Calculated properties

Tl4CdF6 in I4/mmm by HSEsol -> mean atomic volume 19.7 A^3/atom